DFT results

(0001) rhombohedral aluminum carbide surface / r2SCAN / surface energy σ 1.22 J/m²
ZnSn2Sb2 [Imma], (011) surface / r²SCAN+rVV10 / surface energy σ 0.65 J/m²
(100) L21 Co2MnTi surface / r2SCAN / surface energy σ 2.74 J/m²
(10-13) Hg2La surface [P63/mmc] / r2SCAN / surface energy σ 0.82 J/m²